DFT results

formula  space group  case  theory  remark  HSE06 density-of-states hole mass mdh [m₀]
Zn2Be2Se3S  #5  -  HSE06 with spin-orbit coupling where it matters, at 300 K  -  0.61
Sr2BiI  #166  -  HSE06 with spin-orbit coupling where it matters, at 300 K  -  0.42
MgPH  #11  -  HSE06 with spin-orbit coupling where it matters, at 300 K  -  1.87
Sr3BiN  #221  -  HSE06 with spin-orbit coupling where it matters, at 300 K  -  0.26
MgBe2Se3  Imm2  -  HSE06 with spin-orbit coupling where it matters, at 300 K  -  0.77
Be3N2  #194  -  HSE06 with spin-orbit coupling where it matters, at 300 K  -  1.63
TmAgSe2  P212121  -  HSE06 with spin-orbit coupling where it matters, at 300 K  without spin-orbit coupling  0.56
Mg3SbN  #221  -  HSE06 with spin-orbit coupling where it matters, at 300 K  -  0.56
ZnSiP2  #33  -  HSE06 with spin-orbit coupling where it matters, at 300 K  -  0.62
AgGaSi3H2Cl3  #2  carriers: holes  HSE06 with spin-orbit coupling where it matters, at 300 K  -  1.32
ZnBeS2  #33  -  HSE06 with spin-orbit coupling where it matters, at 300 K  -  1.02
HgCdAl4Te8  #5  carriers: holes  HSE06 with spin-orbit coupling where it matters, at 300 K  -  0.40
AgAl2AsS2  #36  -  HSE06 with spin-orbit coupling where it matters, at 300 K  -  0.93
BaAl2Te4  I422  -  HSE06 with spin-orbit coupling where it matters, at 300 K  -  0.68
CdZnSi2As4  #82  -  HSE06 with spin-orbit coupling where it matters, at 300 K  -  0.43
GePH4Cl3  R3m  -  HSE06 with spin-orbit coupling where it matters, at 300 K  -  0.29